DFT results

[OFR2] AuPt2Ba3As3 (space group R32, #155): ΔEf = -1.05 eV per atom
[HSE] Sc3Pb2 (space group R-3m): ΔEf = -0.32 eV per atom
[GGA-PBEsol] ScBi2InO6 (space group R3): ΔEf = -1.93 eV per atom
[MS2] Zr3MgC (space group Pm-3m, #221) (remark: doubtful: it includes the strain energy of another functional's geometry): ΔEf = -0.38 eV per atom
[PET-OMat-S (machine-learned potential)] Pd3Pt6Sc2Y (space group C2/m, #12): ΔEf = -0.98 eV per atom
[HSE] Mg4Sb2O (space group I4/mmm): ΔEf = -1.06 eV per atom
[LDA] Ta4C3O (space group Pm-3m, #221) (remark: doubtful: it includes the strain energy of another functional's geometry): ΔEf = -0.86 eV per atom
[SevenNet-0 (machine-learned potential)] magnesium gallium sulfide (space group Cmcm, #63): ΔEf = -0.71 eV per atom
[r²SCAN+SOC] Nb2AlC (space group R-3m): ΔEf = -0.51 eV per atom
[LDA] CsKBi2O5 (space group P1) (remark: doubtful: it includes the strain energy of another functional's geometry): ΔEf = -1.49 eV per atom
[LDA] ordered Ga1.5Al0.5NAs (space group Pmm2, #25) (remark: doubtful: it includes the strain energy of another functional's geometry): ΔEf = -0.37 eV per atom
[LAK] Mg6AlSn (space group P4/mmm): ΔEf = -0.01 eV per atom